First-principles data

SevenNet-l3i5 (machine-learned potential) predicts that Al7As3P4 [R3m] has a formation energy of -0.58 eV/atom.
HSE06+D3(BJ) predicts that 4Hc-TaSe2 [P63mc] (-0.5% biaxial strain in the (0001) plane) has a density of states within about 0.4 eV of the Fermi energy of 0.504 states/eV per atom.
vdW-DF2 gives Fe3Co3Pt4 [P3m1] a theoretical energy gap of 0.00 eV.
PBEsol gives CoPt2Cu2Al [Fmm2] (under an applied pressure of 3 GPa) a volume of 13.1 Å³ per atom.
r2SCAN gives Hf3FeIr2 [P4/mmm] (at the lattice parameters of Hf3FeCo2) (remark: doubtful) a magnetic moment per atom of 0.28 μB/atom.
MACE-MPA-0 (machine-learned potential) gives CaMgO4 [P-1] (P-1 order with 58% unlike pairs) a VRH shear modulus G of 43.64 GPa, a VRH Young's modulus of 115.6 GPa, a max. Γ phonon freq. (computed cell) of 812.9 cm^-1, a ΔE vs. P21/c order of 11.87 meV/atom, a Poisson's ratio from the Hill-averaged bulk and shear moduli of 0.324 and an aggregate compressional wave velocity VP of 7.396 km s⁻¹.
evGW0@PBEsol gives Rh4P4Se3S [R3] a theoretical energy gap of 1.85 eV.
PET-OMat-S (machine-learned potential) predicts that Au3Mg4 [I4/mmm] ((110) plane strained biaxially by +2.4%) has a ΔE vs. the undeformed cell of 8.556 meV/atom and a mean in-plane stress (negative in compression) of 2.854 GPa.
PET-OMat-S+D3(BJ) (machine-learned potential) gives Cs2NaMnClF5 [I4mm] a min. optical phonon freq. at Γ (imag. as negative) of 13.61 cm^-1.
rev-vdW-DF2 predicts that AsAl4B3N8 [P3m1] has an electron effective mass m* of 0.79 m₀.
r2SCAN gives Ti4CoNi3Si4 [Pm] (-4.5% [010] uniaxial strain) a largest Ti–ligand distance in the first coordination shell of 2.963 Å and an average lateral strain of 1.594 %.
Tersoff (force field) gives hexagonal-diamond Ge [P63/mmc] (+1.5% shear strain between [0001] and [1-100]) a ΔE vs. the undeformed cell of 0.852 meV/atom and a shear component of the stress tensor of 0.803 GPa.
HSE06+D3 predicts that Mg2Sc2S3Te2 [P-3m1] has a theoretical energy gap of 2.43 eV.
Measurements on Hf5Ge3 (P63/mcm) at ambient pressure find a band gap of 0 eV (metallic, no gap). r2SCAN gives Hf5Ge3 [P63/mcm] (under an applied pressure of 8 GPa) a theoretical energy gap of 0.00 eV.
rSCAN gives CdPb4Se5 [I4/mmm] ((110) plane strained biaxially by +2%) an electron effective mass m* of 0.23 m₀.
PBEsol predicts that Ga2PAs [P-3m1] (on the lattice of Al2PAs) has a density of states within about 0.4 eV of the Fermi energy of 0.354 states/eV per atom.
r2SCAN predicts that MnFe3Pd [I4mm] has a volume of 13.0 Å³ per atom.
HSE06 predicts that La2VNiO6 [R-3] ((0001) plane strained biaxially by +1%) (remark: not the ground state) has a largest on-site spin moment of 1.697 Bohr magnetons.
PET-MAD-S 1.6 (machine-learned potential) predicts that ZrRuSi [P21/m] has a relative total energy (P-62m phase taken as zero) of 64.32 meV/atom.
LDA gives Ba2IrPtO6 [Fm-3m] (remark: doubtful: it includes the strain energy of another functional's geometry) a formation energy of -1.75 eV/atom.
r2SCAN predicts that Fe2PdPtTe8 [C2/m] (+2% biaxial strain parallel to (001), zero out-of-plane strain) (remark: doubtful: the cells may be in different spin or electronic states, so their differences needn't come from the stated change) has a magnetic moment per atom of 0.33 μB/atom.
PBEsol gives HfMo2VO8 [C222] (remark: not the ground state; doubtful: the cell isn't fully relaxed) a density of states within about 0.4 eV of the Fermi energy of 0.873 states/eV per atom, a spin polarization near the Fermi level of 15.65 % and a largest on-site spin moment of 1.028 Bohr magnetons.
PBEsol predicts that NaLaTi2O6 [P4/mmm] (remark: doubtful) has a hole conductivity effective mass (directional harmonic mean) of 1.219 m₀.
PBEsol predicts that LuC2 [C2/c] has an average distance from the Lu site to its 10 nearest neighbors of 2.547 Å.